Simulation summary

Within r2SCAN + SOC, orthorhombic CrNi5Pt6 (space group Immm) is found to have a local orbital moment on Cr for spin quantisation along the a axis of 0.087 Bohr magnetons and an orbital magnetic moment of chromium with spins along c of 0.084 Bohr magnetons.
Within r2SCAN + SOC, cubic Na6VH8 (space group Fm-3m) is found to have an orbital magnetic moment of vanadium with spins along c of -0.020 Bohr magnetons and a local orbital moment on V for spin quantisation along the a axis of -0.020 Bohr magnetons.